Computed values

EV93 gives a sheet of AlSiTe [R-3m] (1 layer) an ionisation energy of 4.61 eV.